First-principles data

Mo₃Ru₃Al₅ [Cm, no. 8]
functional: PBEsol
shortest Ru nearest-neighbour distance: 2.498 Å
largest Ru–ligand distance in the first coordination shell: 2.837 Å

Ru₄PdNi₃Si₄ [Pm, no. 6]
functional: r²SCAN
shortest Ru nearest-neighbour distance: 2.321 Å
largest Ru–ligand distance in the first coordination shell: 2.938 Å

RuNiGe₂ [P2₁, no. 4]
functional: PBE
shortest Ru nearest-neighbour distance: 2.461 Å
largest Ru–ligand distance in the first coordination shell: 3.041 Å